* stannite-type Cu2CdSnTe4, (110) plane strained biaxially by +1.2%: r2SCAN (remark: doubtful: the gap is so narrow that the bands may be crossed or inverted) theoretical direct band gap 0.049 eV
* Rh6PdCu (C2/m, #12), ordered C2/m structure with 50% unlike-atom pairs: r2SCAN volume 13.6 Å³/atom